{"formula": "F-doped Σ3 (112)[1-10] symmetric tilt grain boundary of fcc Ir", "case": "on Ir sites, solute coverage 1.38 atoms/nm²", "xc": "PBEsol + Landauer transport", "remark": "the same calculation in r2SCAN missed its lab check on pure metals' clean boundaries; may not be converged", "solute-induced increase in specific grain boundary resistance [fΩ m²]": 0.063, "RA product [fΩ m²]": 0.626, "mean electron reflection probability [%]": 55.7, "ballistic Landauer conductance per unit area [×10¹⁵ S/m²]": 0.8906}
{"formula": "W-doped Σ3 (112)[1-10] symmetric tilt grain boundary of fcc Cu", "case": "on Cu sites, solute coverage 6.39 atoms/nm²", "xc": "r²SCAN + Landauer transport", "remark": "this method missed its lab check on pure metals' clean boundaries; may not be converged", "solute-induced increase in specific grain boundary resistance [fΩ m²]": 0.887, "RA product [fΩ m²]": 0.992, "mean electron reflection probability [%]": 52.8, "ballistic Landauer conductance per unit area [×10¹⁵ S/m²]": 0.5321}
{"formula": "Zn substituting for Cu at the (211) twin boundary in θ-CuAl2", "case": "1.36 solute atoms per nm²", "xc": "r²SCAN + Landauer transport", "remark": "this method missed its lab check on pure metals' clean boundaries; may include another fault beside the boundary; may not be converged", "solute-induced increase in specific grain boundary resistance [fΩ m²]": 0.007, "RA product [fΩ m²]": 0.921, "mean electron reflection probability [%]": 46.7, "ballistic Landauer conductance per unit area [×10¹⁵ S/m²]": 0.5069}
{"formula": "(101)-twinned MnP-type NiSi with Ni replaced by Co at the twin boundary", "case": "solute coverage of 1.98 nm⁻²", "xc": "r²SCAN + Landauer transport", "remark": "this method missed its lab check on pure metals' clean boundaries; a lower structure may exist; the solute hardly binds there; the solute's site lies off the boundary plane; may not be converged", "solute-induced increase in specific grain boundary resistance [fΩ m²]": 0.34, "RA product [fΩ m²]": 2.01, "mean electron reflection probability [%]": 55.7, "ballistic Landauer conductance per unit area [×10¹⁵ S/m²]": 0.2767}
{"formula": "N at the grain boundary of a Σ3 (110) twist bicrystal of bcc W", "case": "interstitial occupancy, solute areal density of 4.69×10¹⁴ cm⁻²", "xc": "r²SCAN + Landauer transport", "remark": "this method missed its lab check on pure metals' clean boundaries; the functionals differ widely on the added resistance; may not be converged", "solute-induced increase in specific grain boundary resistance [fΩ m²]": -0.080, "RA product [fΩ m²]": 1.42, "mean electron reflection probability [%]": 53.4, "ballistic Landauer conductance per unit area [×10¹⁵ S/m²]": 0.3747}
{"formula": "Si at the (21-31) twin boundary in hcp Ru", "case": "substituting for Ru, 3.21 solute atoms per nm²", "xc": "LAK + Landauer transport", "remark": "the same calculation in r2SCAN missed its lab check on pure metals' clean boundaries; the solute changed the boundary's structure; may not be converged", "solute-induced increase in specific grain boundary resistance [fΩ m²]": 0.215, "RA product [fΩ m²]": 0.994, "mean electron reflection probability [%]": 60.1, "ballistic Landauer conductance per unit area [×10¹⁵ S/m²]": 0.6051}
{"formula": "Co at the coherent twin boundary of a Σ3 (111)[1-10] symmetric tilt bicrystal of fcc Rh", "case": "on Rh sites, solute coverage 3.2 atoms/nm²", "xc": "PBEsol + Landauer transport", "remark": "the same calculation in r2SCAN missed its lab check on pure metals' clean boundaries; what a magnetic solute adds depends strongly on the functional; may not be converged", "solute-induced increase in specific grain boundary resistance [fΩ m²]": 0.0861, "RA product [fΩ m²]": 0.164, "mean electron reflection probability [%]": 26.5, "ballistic Landauer conductance per unit area [×10¹⁵ S/m²]": 1.616}
{"formula": "Cu at the Σ11(113)[1-10] STGB in bcc Mo", "case": "on Mo sites, solute coverage 3.04 atoms/nm²", "xc": "LAK + Landauer transport", "remark": "the same calculation in r2SCAN missed its lab check on pure metals' clean boundaries; may not be converged", "solute-induced increase in specific grain boundary resistance [fΩ m²]": 0.29, "RA product [fΩ m²]": 1.20, "mean electron reflection probability [%]": 58.5, "ballistic Landauer conductance per unit area [×10¹⁵ S/m²]": 0.4876}